First-principles data

otherwise H-covered Si(001)-(2×1) with SB steps (rebonded), reaction SiH2Cl2(g) → SiH2Cl* + Cl* (dissociative adsorption) at the two atoms of the upper terrace's last dimer (bare Si and bare Si), 4.73 nm² cell by transition-state theory on HSE06-D3(BJ)//r²SCAN+rVV10 (remark: r2SCAN+rVV10 missed its lab check on barriers) → log10 r (r in s⁻¹ per free site), from the gas phase at 1 Torr and 400 °C 3.3, log10 r (r in s⁻¹ per free site), from the gas phase at 1 Torr and 600 °C 2.9, log10 r (r in s⁻¹ per free site), from the gas phase at 1 Torr and 800 °C 2.7, log10 r (r in s⁻¹ per free site), from the gas phase at 1 Torr and 1000 °C 2.6, log10 of the rate coefficient in s⁻¹ for crossing the barrier out of the adsorbed state at 400 °C 11.1, log10 of the rate coefficient in s⁻¹ for crossing the barrier out of the adsorbed state at 600 °C 11.2
single-silanol-terminated (101) surface of α-cristobalite SiO<sub>2</sub> with a hydroxyl density of 4.9 nm⁻², etch step (*O)2SiF2 + FNO(g) → (*O)SiF3 + *ONO (FNO breaking the Si-O back bond; once the site has reacted with 1 HF), 1.63 nm² cell by transition-state theory on RPBE//r²SCAN+rVV10 (remark: r2SCAN+rVV10 missed its lab check on barriers; a lower path may exist) → log₁₀ of the barrier-crossing rate (s⁻¹ per free site) from the gas phase at 25 °C and 1 Torr -12.4, log₁₀ of the barrier-crossing rate (s⁻¹ per free site) from the gas phase at 250 °C and 1 Torr -6.5, log₁₀ of the barrier-crossing rate (s⁻¹ per free site) from the gas phase at 600 °C and 1 Torr -3.2, common logarithm of the rate coefficient in s⁻¹ for crossing the barrier from the adsorbed state at 25 °C -3.1